According to rev-vdW-DF2, CH$_{2}$/Ir(111) (remark: some starts fell apart, so it may be short-lived) has a Bader charge on the adsorbate (net) of -0.20 e, a ΔΦ (after minus before adsorption) at one adsorbate per 1.03 nm² of -0.24 eV and a harmonic ν$_{max}$ of the adsorbate of 2975 cm⁻¹.

According to HSE06 (partly with r²SCAN force constants) + T-matrix and Boltzmann transport, manganese on a lattice site in diamond cubic Si (space group Fd$\bar{3}$m, #227) (neutral charge state, spin magnetic moment 3 μ$_{B}$) (remark: the same calculation in r2SCAN missed its lab check; leaves out scattering by the defect's spin or reorientation; rough, as it's largely extrapolated to long waves; rough, as its electronic state depends on the k-points) has a lattice thermal conductivity (LTC) with 1 × 10^21 defects/cm^3 at room temperature of 12.0 W m⁻¹ K⁻¹.

According to ωB97X-D3(BJ), gaseous Ti(NH2)3(NMe2)⁺ (doublet, cation of: triamido(dimethylamido)titanium) has a shortest centre–ligand Ti–N bond distance of 1.851 Å, a max. central atom-ligand distance d(Ti-N) of 2.103 Å, a smallest ∠(N–Ti–N) of 102 ° and a widest angle at titanium between two Ti–N bonds of 115 °.

At the DFT (r2SCAN) level, P42/nmc Al:HfO$_{2}$ (6.25% Al on the cation sublattice, 1.56% compensating V_O on the O sublattice, dopants filling adjacent (010) cation planes in sequence, indexed in the polar-phase cell) (unstrained Hf$_{30}$Al$_{2}$O$_{63}$ supercell) (remark: the same calculation in r2SCAN+rVV10 missed its lab check) shows an E − E_Pca2_1 of 18.4 meV per formula unit.

At the DFT (r2SCAN) level, Al migration by the interstitial mechanism in Mo2C (space group Pbcn) (axes a < c < b) (remark: not checked against measurements) shows a migration barrier E$_{m}$ (∥ [001]) of 1.02 eV, a migration energy for three-dimensional diffusion of 1.66 eV and a highest saddle-point energy along the Al diffusion path relative to bulk Al of 5.50 eV.

At the RPBE//r²SCAN+rVV10 level, the reaction C5H7O2* + H2O → Hacac + OH* at a full inhibitor layer of acetylacetone (enol) (bound by Hacac → C5H7O2* + ½ H2; 3.3 per nm²) on Mo(110) (clean surface) (slab cell with a surface area of 1.54 nm²) (remark: r2SCAN+rVV10 missed its lab check on layers' densities and losses; a higher saddle may lie on the way; includes a rearrangement of the surface; the reference surface relaxed to a lower form) shows an E$_{a}$ from the adsorbed state of 0.72 eV.

According to r²SCAN + Boltzmann transport with electron-phonon scattering, CrB-type TaB (axis convention c < a < b) (remark: this method missed its lab check) has a ρ$_{a}$(295 K), phonon-limited of 11.6 uOhm cm, an electron-phonon resistivity at 295 K along [010] of 8.05 uOhm cm, an electrical resistivity due to phonon scattering at 295 K, current along c of 7.72 uOhm cm, a resistivity due to phonon scattering at T = 295 K (1/σ$_{avg}$, with σ averaged over directions) of 8.82 uOhm cm and an electron mean free path at 295 K, ρλ/ρ$_{ph}$ of 16.5 nm.

According to transition-state theory on rev-vdW-DF2//r²SCAN+rVV10, the etch step (*GeF)(*Si)2SiF + HF(g) → (*GeF)(*Si)SiF2 + *SiH (HF breaking the Si-Si back bond) on Si$_{0.5}$Ge$_{0.5}$(100)-2×1 with one F saturating the dangling bond of each dimer atom (silicon atom with starting bonds of 1.60 Å to fluorine, 2.35 and 2.36 Å to silicon and 2.47 Å to germanium, losing the 2.36 Å bond, 1.22 nm² simulation cell) (remark: r2SCAN+rVV10 missed its lab check on barriers; one random arrangement of the alloy) has a decadic logarithm of the barrier-crossing frequency per vacant site in s⁻¹ from the gas at 1 Torr and 25 °C of -14.3, a decadic logarithm of the barrier-crossing frequency per vacant site in s⁻¹ from the gas at 1 Torr and 250 °C of -6.8, a decadic logarithm of the barrier-crossing frequency per vacant site in s⁻¹ from the gas at 1 Torr and 600 °C of -2.8, a log10 of the rate constant in s⁻¹ for reaction from the adsorbed state at 25 °C of -12.4, a log10 of the rate constant in s⁻¹ for reaction from the adsorbed state at 250 °C of -1.6 and a log10 of the rate constant in s⁻¹ for reaction from the adsorbed state at 600 °C of 4.2.

At the LAK on r²SCAN geometries level, an O atom (bonded to 3 In and 1 Ga; 3.30 Å from the defect) at interstitial H (charge -1; as H on metal; nearest metals Zn at 1.7 Å, Ga at 1.9 Å, Zn at 2.6 Å, Ga at 2.9 Å and In at 3.0 Å) in amorphous indium gallium zinc oxide with an atomic ratio of In:Ga:Zn = 1:2:1 (remark: such values missed their lab check; a learned potential made the glass; usually not the lowest form at this charge; includes a lasting rearrangement of the glass) shows a ¹⁷O NMR quadrupolar coupling parameter C_Q of -2.97 MHz.

According to detailed balance with unit sticking on optB88-vdW//rev-vdW-DF2, HN(CH$_{3}$)$_{2}$/Rh(111) (remark: the same calculation in rev-vdW-DF2 missed its lab check on binding energies) has a common logarithm of the desorption rate coefficient k$_{des}$ in s⁻¹ at 200 °C of 2.6, a common logarithm of the desorption rate coefficient k$_{des}$ in s⁻¹ at 300 °C of 5.0 and a common logarithm of the desorption rate coefficient k$_{des}$ in s⁻¹ at 400 °C of 6.8.

According to HSE06 (relaxed in HSE06), amorphous indium gallium zinc oxide (In:Ga:Zn = 5:1:6 in atomic ratio) with interstitial oxygen (mean value over the sites) (remark: a learned potential made the glass; not checked against measurements, and a related check on crystals missed; the RPA puts such levels lower in energy) has a transition level (0/2-) below E$_{c}$ of 0.73 eV.

According to HSE06-D3(BJ)//r²SCAN+rVV10, the reaction OH* + MeSO3H → O3SMe* + H2O (surface group's replacement) on hydroxylated MgO(111) with 13.1 bridging OH per nm² (lateral cell area of 0.91 nm²) (remark: not checked against measurements) has a reaction energy from separated reactants to separated products of -1.40 eV, a ΔE$_{rxn}$ from the separated reactants to the adsorbed products, prior to desorption of -1.94 eV and a desorption energy of the gaseous product of 0.54 eV.

At the DFT (r2SCAN) level, an In atom (bonded to 5 O at 2.08 to 2.23 Å) in underdense amorphous InGaZnO$_{4}$ of density 4.75 g/cm³ (quenched, defect-free, sample ID 5) (remark: such values missed their lab check, which had only other elements; a learned potential made the glass) shows a C_Q(¹¹⁵In) of 328 MHz and a quadrupolar asymmetry of 0.24.

According to ωB97M-V//ωB97X-D3(BJ), gaseous PdMe (name: methylpalladium) (remark: not checked against measurements) has a vertical IP of 7.93 eV, an adiabatic ionization potential of 7.83 eV, a vertical electron affinity EA_v of 0.89 eV, an electron affinity (adiabatic) of 0.92 eV and an anion vertical detachment energy of 0.89 eV.

According to RPBE//r²SCAN+rVV10, the reaction Zr* + F* + HCOOH(g) → Zr(HCOO)* + HF(g) at a top Zr atom (originally bonded to already come out onto the surface, 6.4 Å from its site, and has 6 F) on fluorinated ($\bar{1}$11) facet of m-ZrO$_{2}$ carrying 18.0 F per square nanometre (surface: rebuilt, cell area: 1.33 nm²) (remark: not checked against measurements; includes a rearrangement of the surface; the surface has many rebuilt forms, and lower ones may exist; the surface is metastable, as it has a lower form) has a ligand uptake energy (negative = exothermic) of 1.33 eV.

According to LAK, LaIr$_{3}$Ge$_{2}$ (space group P6/mmm, #191) (DFT-r2SCAN optimised crystal structure) has an average Fermi velocity of 8.74 ×10⁵ m/s.

At the optB88-vdW//rev-vdW-DF2 level, *CH$_{3}$CH$_{2}$CH$_{3}$ → *CH$_{3}$CH$_{2}$CH$_{2}$ + *H on the Al/Ni-terminated NiAl(110) facet (remark: not checked against measurements) shows a Δ$_{r}$E for separately adsorbed species of 0.80 eV.

According to r²SCAN+rVV10, HfCl4 adsorbed on a free monolayer of MoS2, with one top S in 16 missing (coverage 0.72 per nm², intact) has a Bader charge on the adsorbate (net, positive for electron loss) of -0.01 e and a vacuum-level change caused by the adsorbate of 0.08 eV.

At the HSE06 on r²SCAN+rVV10 geometries level, halite-type GaN with scandium replacing 58.3% of the host cations (zero stress, one Sc$_{28}$Ga$_{20}$N$_{48}$ special quasirandom structure (SQS)) (remark: this method missed its lab check) shows a theoretical E$_{g}$ (counting any defect levels) of 2.2 eV.

At the r²SCAN+rVV10 level, an antiparallel SnS$_{2}$ homobilayer switching from AbC AcB to AbC BaC stacking by interlayer sliding (out-of-plane pressure of 8 GPa, stacking labeled bottom to top, anions in uppercase) (remark: not checked against measurements) shows a 2D elastic tensor component C$_{11}$ of one layer of 81.4 N/m and a 2D elastic tensor component C$_{12}$ of one layer of 19.9 N/m.

According to LAK on r²SCAN geometries, hexagonal SiC (4H, P6₃mc) with 1.3×10²¹ Te atoms/cm³ occupying 2.78% of the C positions (periodic array of neutral dopants, site beside 4 Si (hexagonal), at the undoped r2SCAN lattice, site symmetry m, no spin-orbit coupling) (remark: not checked against measurements; another form is close in energy, and other methods may prefer it; the valence band edge is ill-defined) has a shift on doping of the fourth-lowest level into which the valence band edge splits of 0.562 eV and a spectral weight of the fourth-lowest level into which the valence band edge splits of 19 %.

At the LDA on r²SCAN+rVV10 geometries level, a free-standing ($\bar{1}$11) slab of monoclinic (P21/c) HfO$_{2}$ with 6 cation layers (pristine surface, (2×1) cell) (remark: not checked against measurements) shows an E$_{surf}$ (mean of both faces) of 1.4 J/m², an energy with respect to the bulk monoclinic (P21/c) phase of 316.3 meV per cation and an absolute value of the vacuum-level discontinuity across the film of 0.00 eV.

At the TASK on r²SCAN+rVV10 geometries level, ferroelectric t-BaTiO$_{3}$(001) (P4mm) between (001)-oriented gold plates with no voltage across them (17 cation planes thick, ending in TiO2, fcc Au strained to fit the film, abrupt single-domain model) (remark: the same calculation in HSE06 missed its lab check; sensitive to the k-mesh; carriers spilled into the film in r2SCAN+rVV10, so barriers and fields reflect a pinned band edge, not the interface) shows an n-type Schottky barrier with polarisation pointing away from the interface of -0.03 eV, an electron injection barrier at the electrode to which the polarization points of -0.25 eV, a p-type SBH (polarization away from the interface) of 2.63 eV and a hole injection barrier at the electrode to which the polarization points of 2.84 eV.

According to ωB97M-V//PBE0-D3(BJ), the gas-phase reaction Hf(NMe2)3(O2CH) → Hf(NMe2)3 + O2CH (remark: not checked against measurements; the functionals disagree widely) has a bond strength as the dissociation enthalpy at T = 298 K of 577.6 kJ/mol, a reaction Gibbs energy, Δ$_{r}$G, at T = 298 K and p = 1 bar of 524 kJ/mol, a reaction Gibbs energy, Δ$_{r}$G, at T = 500 K and p = 1 bar of 487 kJ/mol and a reaction Gibbs energy, Δ$_{r}$G, at T = 700 K and p = 1 bar of 449 kJ/mol.